- Chevrel phase Mo6CaS8: DFT-r2SCAN hyperbolic window width ΔE 0.00 eV, CIELAB chroma 7, L* 73, CIELAB a* -2, colour coordinate b* 7, smallest principal value of ħω_p 1.51 eV
- Ni4YBaP4 (P4/mmm): r2SCAN, from the optical spectrum ω_p,intra 4.02 eV
- Nb6Cu5Ga2 (P212121): DFT-r2SCAN transport spin polarization (negative if minority spins dominate) 0.0 %, minimum plasma energy ħω_p over all directions 1.03 eV, free-carrier plasma frequency along the direction where it is highest 1.62 eV, bulk resistivity times mean free path, ρ_0λ 35.8 10⁻¹⁶ Ω m², product of bulk resistivity and mean free path along the most favourable axis 26.3 10⁻¹⁶ Ω m², resistivity scaling figure of merit ρ_0 × λ (worst axis) 56.8 10⁻¹⁶ Ω m²
- LaCa2N2 (P-3m1): DFT-r2SCAN formation energy from the elements -1.13 eV atom⁻¹
- LuLiCs2Br6 (P-3m1), window: 120 400: DFT-PBEsol dominant Raman peak position (120–400 cm⁻¹ window) 170 cm⁻¹, differential Raman cross-section per unit volume of the most intense peak between 120 and 400 cm⁻¹ 115.1 10⁻⁹ per cm and steradian, total Raman scattering efficiency in the 120–400 cm⁻¹ range (excluding LO modes) 130.5 10⁻⁹ per cm and steradian, area of the dominant Raman band in the 120–400 cm⁻¹ window normalised to the whole-spectrum area 29 %, maximum zone-center phonon frequency without the nonanalytic correction 325 cm⁻¹
- FeGa2Te4 (I-4): r2SCAN+rVV10 net spin moment 0.00 μ_B/atom
- CuTh3PO5 (P3m1), temperature: 300: DFT-r2SCAN phonon thermal conductivity along the c axis at 300 K from r2SCAN Boltzmann transport calculations 1.93 W/(m K)
- CePdGe (Pnma): DFT-r2SCAN formation energy from the elements -0.96 eV atom⁻¹
- In2Ti4ON (P-3m1): DFT-PBEsol electron-phonon resistivity at 300 K 67.9 micro-ohm cm
- Th3Cs4O8 (C2/m): DFT-r2SCAN net spin moment 0.00 μ_B/atom
- potassium hexabromopalladate(IV) (K2PdBr6) (Fm-3m): r2SCAN+rVV10 m_e* 0.42 m_0
- AgBa2NaH6 (P4/mmm): DFT-r2SCAN net spin moment 0.00 μ_B/atom
- IrLaSi2 (Cmcm): r2SCAN, from the Fermi surface directionally averaged Drude plasma energy 4.51 eV
- SnTiO4 (Cmmm): r2SCAN, of the electrons alone, at long wavelengths refractive index (RI) 2.303, optical anisotropy Δn 0.153
- Nb3Te (Pm-3n): r2SCAN+rVV10, from the optical spectrum ω_p,intra 4.62 eV
- technetium (Tc) (P-3m1): r2SCAN+rVV10 net spin moment 0.00 μ_B/atom
- BiSbI2 (C2/m), temperature: 600, bands: hse06, doping: 20: Boltzmann transport at a constant relaxation time (r2SCAN's bands fitted to HSE06's, with spin-orbit coupling) constant-relaxation-time thermoelectric power for 10²⁰ electrons/cm³ at 600 K -120 μV/K, n-type conductivity mass at 600 K and a doping level of 10²⁰ cm⁻³ 0.47 m_0, n-type N_v*K* at 600 K and a carrier density of 10²⁰ cm⁻³ 1.1, (S²σ)_max for electron doping (CRTA, τ = 10 fs, T = 600 K) 9.7 μW/(cm K²), peak thermoelectric power factor (PF) for electrons along the most favorable axis at 600 K with a constant relaxation time of 10 fs 24.3 μW/(cm K²), ratio of the maximum n-type power factor along the best axis to the worst-axis power factor at the same carrier concentration and 600 K 309.4
- Sn2BiTe2 (R3m): r2SCAN, for the best-conducting or the mean polarisation lowest plasmon resonance energy (max-conductivity or avg. polarization) 14.91 eV
- AgCuNa4Sb2 (C2/m): r2SCAN+rVV10, averaged at 300 K direction-averaged hole mass 0.56 m_0
- OsLaN2 (P4/mmm): DFT-PBEsol electron-phonon resistivity at 300 K along the direction of highest conductivity 7.33 micro-ohm cm, ratio of the resistivity along the least conductive direction to that along the most conductive 6.92, ρ_ph(77 K) from Ziman's resistivity formula 1.44 micro-ohm cm, phonon-limited temperature coefficient of resistivity α (300 K) 0.404 % per K, Drude relaxation time at 300 K 12.1 fs, ħω_p (PBEsol) 6.29 eV
- BiRhDy (Pnma): DFT-r2SCAN (remark: 4f moments left out) net spin moment 0.00 μ_B/atom
- Li3Ge (R3m): DFT-r2SCAN net spin moment 0.00 μ_B/atom
- AlMo2Ti2C3 MAX phase: DFT-r2SCAN formation energy from the elements -0.65 eV atom⁻¹
- MnNaP (P4/nmm): r2SCAN+rVV10 m_e* 1.53 m_0